Calculated properties

We ran PBE on ordered Na₀.₅Li₀.₅Si (Imm2, No. 44) (at 6 GPa) and found that its mean atomic volume is 20.0 Å³ per atom.